Compound & Symmetry & Functional & Result \\
\hline
BiCs₃O₃ & P2₁3, no. 198 & r²SCAN+rVV10 & net magnetization 0.00 Bohr magnetons per atom \\
CaO₄Rb₂Sn & Pbcm, no. 57 & G₀W₀@r²SCAN & calculated smallest vertical QP gap minus fundamental QP gap (G₀W₀ without e–h interaction) 0.03 eV \\